Calculations on a free-standing (010) film of 6 cation layers cut from monoclinic (P21/c) ZrO2 (with 2 HCl taken up on each face per 27 Å² cell) with r²SCAN+rVV10 (remark: not checked against measurements) yield an effective coordination number in cation layer 1 (counted from the surface, mean of both faces) of 6.7, an effective coordination number in cation layer 2 (counted from the surface, mean of both faces) of 6.8 and an effective coordination number in cation layer 3 (counted from the surface, mean of both faces) of 6.7.
With r²SCAN+rVV10, we obtain for a free-standing (101) film of 5 cation layers cut from tetragonal (P42/nmc) HfO2 (indexed on a 3.6 × 3.6 × 5.2 Å cell, at +3% biaxial strain, bare, held to its symmetry) (remark: not checked against measurements; keeps its phase only while its symmetry is held) an effective coordination number in cation layer 1 (counted from the surface, mean of both faces) of 5.4, an effective coordination number in cation layer 2 (counted from the surface, mean of both faces) of 6.4 and an effective coordination number in cation layer 3 (counted from the surface, mean of both faces) of 6.4.
Calculations on a free-standing (100) film of 8 cation layers cut from monoclinic (P21/c) Hf0.5Zr0.5O2 (Hf and Zr in alternate planes, bare) with r²SCAN+rVV10 (remark: not checked against measurements) yield an effective coordination number in cation layer 1 (counted from the surface, mean of both faces) of 5.2, an effective coordination number in cation layer 2 (counted from the surface, mean of both faces) of 6.7, an effective coordination number in cation layer 3 (counted from the surface, mean of both faces) of 6.8 and an effective coordination number in cation layer 4 (counted from the surface, mean of both faces) of 6.8.
With r²SCAN+rVV10, we obtain for a free-standing (101) film of 4 cation layers cut from anatase (I41/amd) TiO2 (2×1 cell, with 1 × (O replaced by 2 F) on each face per 39 Å² cell) (remark: not checked against measurements) an effective coordination number in cation layer 1 (counted from the surface, mean of both faces) of 5.4 and an effective coordination number in cation layer 2 (counted from the surface, mean of both faces) of 5.9.
Calculations on a free-standing (0001) film of 6 cation layers cut from wurtzite (P63mc) AlN (2×2 cell, with 3 × (Cl⁻ added on the positive face and H⁺ added on the negative face) per 33 Å² cell) with r²SCAN+rVV10 (remark: not checked against measurements) yield an effective coordination number in cation layer 1 (counted from the polarization's positive face) of 4.0, an effective coordination number in cation layer 2 (counted from the polarization's positive face) of 4.0, an effective coordination number in cation layer 3 (counted from the polarization's positive face) of 4.0, an effective coordination number in cation layer 4 (counted from the polarization's positive face) of 4.0, an effective coordination number in cation layer 5 (counted from the polarization's positive face) of 4.0 and an effective coordination number in cation layer 6 (counted from the polarization's positive face) of 3.9.